Calculated properties

HSE06 run on alpha-Al₂O₃ (R3̄c, no. 167), complex formed by a Cl-on-O substitution and a Hf-on-Al substitution, charge +1, spin 1/2, about C1 symmetry, nucleus: O with 3 Al at 1.83 to 1.95 Å and 1 Hf at 2.08 Å, 2.08 Å from the atom with the most spin finished: ¹⁷O principal hyperfine coupling constant (smallest in magnitude) = 2.19 MHz, ¹⁷O principal hyperfine coupling constant (middle by magnitude) = 3.35 MHz, oxygen-17 hyperfine interaction tensor eigenvalue farthest from zero = -15.3 MHz, core spin-polarisation contribution to A_iso(¹⁷O) = 3.04 MHz
HSE06 run on wurtzite ZnO (P6₃mc, no. 186), Rh-on-Zn substitution, charge +2, spin 1/2, about Cs symmetry, nucleus: O with 3 Zn at 2.02 to 2.03 Å and 1 Rh at 2.05 Å, 2.05 Å from the atom with the most spin finished: ¹⁷O principal hyperfine coupling constant (smallest in magnitude) = -0.85 MHz, ¹⁷O principal hyperfine coupling constant (middle by magnitude) = 2.56 MHz, oxygen-17 hyperfine interaction tensor eigenvalue farthest from zero = -5.00 MHz, core spin-polarisation contribution to A_iso(¹⁷O) = 0.01 MHz
HSE06 run on monoclinic ZrO2 (P21/c), Ca on Zr's site next to a vacancy of O, charge -1, spin 1/2, on the O site with 3 Zr at a mean 2.09 Å, about C1 symmetry, nucleus: O with 4 Zr at 2.16 to 2.27 Å, 2.21 Å from the atom with the most spin finished: ¹⁷O principal hyperfine coupling constant (smallest in magnitude) = -4.38 MHz, ¹⁷O principal hyperfine coupling constant (middle by magnitude) = -4.51 MHz, oxygen-17 hyperfine interaction tensor eigenvalue farthest from zero = -8.50 MHz, core spin-polarisation contribution to A_iso(¹⁷O) = 0.79 MHz
HSE06 run on o-HfO₂ (Pca2₁, no. 29), complex formed by a Zr-on-Hf substitution and an O vacancy, charge +1, spin 1/2, on the O site with 3 Hf at a mean 2.10 Å, about C1 symmetry, nucleus: O with 2 Hf at 2.05 to 2.15 Å and 1 Zr at 2.12 Å, 2.12 Å from the atom with the most spin (remark: the electron may be partly the host's own) finished: ¹⁷O principal hyperfine coupling constant (smallest in magnitude) = -5.56 MHz, ¹⁷O principal hyperfine coupling constant (middle by magnitude) = -5.74 MHz, oxygen-17 hyperfine interaction tensor eigenvalue farthest from zero = -15.8 MHz, core spin-polarisation contribution to A_iso(¹⁷O) = 2.40 MHz
HSE06 run on ZnGaInO₄ (P2/m, no. 10), complex formed by a Li-on-Zn substitution and a W-on-In substitution, Ga and Zn ordered in rows, charge +1, spin 1/2, on the In site with 6 O at a mean 2.19 Å, about C1 symmetry, nucleus: O with 1 W at 2.04 Å, 1 Zn at 2.05 Å and 2 In at 2.19 to 2.24 Å, 2.04 Å from the atom with the most spin (remark: sensitive to the k-mesh) finished: ¹⁷O principal hyperfine coupling constant (smallest in magnitude) = 0.49 MHz, ¹⁷O principal hyperfine coupling constant (middle by magnitude) = -0.74 MHz, oxygen-17 hyperfine interaction tensor eigenvalue farthest from zero = -14.8 MHz, core spin-polarisation contribution to A_iso(¹⁷O) = 2.01 MHz
HSE06 run on B1 MgO, complex formed by a F-on-O substitution and a Ti-on-Mg substitution, charge 0, spin 3/2, about Cs symmetry, nucleus: O with 5 Mg at 2.00 to 2.11 Å and 1 Ti at 2.22 Å, 2.22 Å from the atom with the most spin, mean of 2 alike finished: ¹⁷O principal hyperfine coupling constant (smallest in magnitude) = -3.70 MHz, ¹⁷O principal hyperfine coupling constant (middle by magnitude) = -7.62 MHz, oxygen-17 hyperfine interaction tensor eigenvalue farthest from zero = -9.44 MHz, core spin-polarisation contribution to A_iso(¹⁷O) = 1.50 MHz
HSE06 run on rutile TiO2 (P42/mnm), Ru on Ti's site, charge +2, spin 1, about C2 symmetry, nucleus: O with 1 Ru at 1.80 Å and 2 Ti at 2.13 Å, 1.8 Å from the atom with the most spin finished: ¹⁷O principal hyperfine coupling constant (smallest in magnitude) = 3.99 MHz, ¹⁷O principal hyperfine coupling constant (middle by magnitude) = 8.24 MHz, oxygen-17 hyperfine interaction tensor eigenvalue farthest from zero = -26.9 MHz, core spin-polarisation contribution to A_iso(¹⁷O) = 9.22 MHz
HSE06 run on alpha-quartz SiO₂, complex formed by a Ge-on-Si substitution and a Zr-on-Si substitution, charge -1, spin 1/2, about C1 symmetry, nucleus: O with 2 Si at 1.61 to 1.62 Å, 3.2 Å from the atom with the most spin (remark: a lower, rearranged state exists) finished: ¹⁷O principal hyperfine coupling constant (smallest in magnitude) = -8.25 MHz, ¹⁷O principal hyperfine coupling constant (middle by magnitude) = -8.31 MHz, oxygen-17 hyperfine interaction tensor eigenvalue farthest from zero = -11.7 MHz, core spin-polarisation contribution to A_iso(¹⁷O) = 0.55 MHz
HSE06 run on tetragonal rutile SnO₂, Re-on-Sn substitution, charge +2, spin 1/2, about D2h symmetry, nucleus: O with 3 Sn at 2.06 to 2.07 Å, 3.61 Å from the atom with the most spin, mean of 4 alike finished: ¹⁷O principal hyperfine coupling constant (smallest in magnitude) = -0.45 MHz, ¹⁷O principal hyperfine coupling constant (middle by magnitude) = -0.91 MHz, oxygen-17 hyperfine interaction tensor eigenvalue farthest from zero = -1.57 MHz, core spin-polarisation contribution to A_iso(¹⁷O) = 0.04 MHz
HSE06 run on α-quartz GeO₂, complex formed by a N-on-O substitution and an Y-on-Ge substitution, charge +1, spin 1/2, about C1 symmetry, nucleus: O with 2 Ge at 1.75 Å, 2.81 Å from the atom with the most spin (remark: a lower, rearranged state exists) finished: ¹⁷O principal hyperfine coupling constant (smallest in magnitude) = 0.11 MHz, ¹⁷O principal hyperfine coupling constant (middle by magnitude) = 0.31 MHz, oxygen-17 hyperfine interaction tensor eigenvalue farthest from zero = -7.59 MHz, core spin-polarisation contribution to A_iso(¹⁷O) = 1.86 MHz
HSE06 run on ordered Hf₀.₅Zr₀.₅O₂ (Pc, no. 7), complex formed by a La-on-Zr substitution and a N-on-O substitution, polar orthorhombic phase, Hf and Zr in alternate (001) planes, charge +1, spin 1/2, on the O site with 2 Hf and 2 Zr at a mean 2.19 Å, about C1 symmetry, nucleus: O with 1 N at 1.35 Å, 1 Zr at 2.25 Å and 2 Hf at 2.33 to 2.45 Å, 1.35 Å from the atom with the most spin finished: ¹⁷O principal hyperfine coupling constant (smallest in magnitude) = 12.8 MHz, ¹⁷O principal hyperfine coupling constant (middle by magnitude) = 16.3 MHz, oxygen-17 hyperfine interaction tensor eigenvalue farthest from zero = -104 MHz, core spin-polarisation contribution to A_iso(¹⁷O) = 32.4 MHz
HSE06 run on ZrSiO4 (I41/amd), P on Si's site next to a vacancy of Si, charge 0, spin 1/2, about Cs symmetry, nucleus: O with 1 O at 1.30 Å and 2 Zr at 2.15 to 2.85 Å, with the most spin, mean of 2 alike finished: ¹⁷O principal hyperfine coupling constant (smallest in magnitude) = 40.5 MHz, ¹⁷O principal hyperfine coupling constant (middle by magnitude) = 47.8 MHz, oxygen-17 hyperfine interaction tensor eigenvalue farthest from zero = -217 MHz, core spin-polarisation contribution to A_iso(¹⁷O) = 72.9 MHz